Computed values

Calculations on Ge2SiO6 (Ibam) with r²SCAN yield an electron effective mass along b of 0.48 mₑ, an electron effective mass along [001] of 0.51 mₑ and an effective mass of electrons along the crystallographic a axis of 0.53 mₑ.
With r²SCAN+rVV10, we obtain for C13H4F5N (P-1) a me* of 4.00 mₑ.
With r²SCAN+rVV10, we obtain for SrGdAgSe2S (Cmcm) a me* (DOS) of 0.82 mₑ, an effective DOS Nc (T = 300 K) of 1.9e+19 per cm³, a ΔE to next CB (same spin) of 0.19 eV, a valence-band hole effective mass of 0.88 mₑ, a hole DOS mass mdh of 1.1 mₑ and a 300 K effective density of valence-band states NV of 2.9e+19 per cm³.
With r²SCAN, we obtain for palladium platinum antimonide (PdPt5Sb2) (Pbam) a reflectivity at 450 nm of 58 %, a reflectivity at 550 nm of 60 %, a reflectivity at 633 nm of 58 % and a reflectivity at 650 nm of 58 %.
Calculations on Zr2O(AsO4)2 (Cmce) with r²SCAN shifted to the HSE06 gap yield a long-wavelength index of refraction of 1.81, an ε∞ of 3.27, a refractive index at a wavelength of 589 nm of 1.84, a double refraction at long wavelengths of 0.149, a birefringence at 589 nm of 0.162 and an Abbe number of 42.
With r²SCAN, we obtain for Lu2PoO2 (I4/mmm) a me* (DOS) of 2.8 mₑ, an effective DOS Nc (T = 300 K) of 1.2e+20 per cm³, a spacing of the two lowest CBs of 1.67 eV, a valence-band hole effective mass of 0.34 mₑ, a hole DOS mass mdh of 2.6 mₑ and a 300 K effective density of valence-band states NV of 1.1e+20 per cm³.
Calculations on Cs3ZnI5 (Pnma) with r²SCAN+rVV10 yield a Cs 5p electron count per atom (filled states) of 6.0, an occupied Cs 5p band center relative to the valence band maximum of -7.29 eV, a Zn 3d electron count per atom (filled states) of 10, an occupied Zn 3d band center relative to the valence band maximum of -6.12 eV, an I 5p electron count per atom (filled states) of 5.7 and an occupied I 5p band center relative to the valence band maximum of -1.07 eV.
With r²SCAN, we obtain for La2MnAgAs2O2 (P-4m2) an Ag 4d electron count per atom (filled states) of 9.8, a normalized first moment of the occupied Ag 4d projected density of states about EF of -4.91 eV, an As 4s electron count per atom (filled states) of 1.7, a normalized first moment of the occupied As 4s projected density of states about EF of -10.76 eV, an As 4p electron count per atom (filled states) of 4.1 and a normalized first moment of the occupied As 4p projected density of states about EF of -2.43 eV.
Calculations on Nb4SiC2S (P-6m2) with r²SCAN yield a worst-axis resistivity scaling figure of merit ρ0 × λ of 14.0 ×10⁻¹⁶ Ω m².
With r²SCAN, we obtain for magnesium tin germanide (Mg5Sn2Ge2) (Cmce) a Sn 5s electron count per atom (filled states) of 1.8, a normalized first moment of the occupied Sn 5s projected density of states about EF of -7.29 eV, a Sn 5p electron count per atom (filled states) of 3.5, a normalized first moment of the occupied Sn 5p projected density of states about EF of -2.60 eV, a Ge 4s electron count per atom (filled states) of 1.7 and a normalized first moment of the occupied Ge 4s projected density of states about EF of -8.95 eV.
With r²SCAN, we obtain for intermetallic CaYAg2Ga4 (Amm2) an orbital-resolved DOS at EF for Ca 3d (eV⁻¹ per Ca atom) of 0.26, an orbital-resolved DOS at EF for Y 4d (eV⁻¹ per Y atom) of 0.60, an orbital-resolved DOS at EF for Ag 4d (eV⁻¹ per Ag atom) of 0.053, an orbital-resolved DOS at EF for Ga 4s (eV⁻¹ per Ga atom) of 0.039 and an orbital-resolved DOS at EF for Ga 4p (eV⁻¹ per Ga atom) of 0.23.
Calculations on zinc manganese tin oxide (ZnMnSnO4) (P4122) with r²SCAN+U yield an elastic tensor component C11 of 234 GPa, an elastic tensor component C12 of 98.3 GPa, an elastic tensor component C13 of 129 GPa, an elastic tensor component C33 of 199 GPa, an elastic tensor component C44 of 69.3 GPa and an elastic tensor component C66 of 33.8 GPa.